Simulation summary

Crystal  Space group  Theory  Mass that the first step gives off as I [%]
LiThI4  No. 2  r2SCAN+rVV10  17.0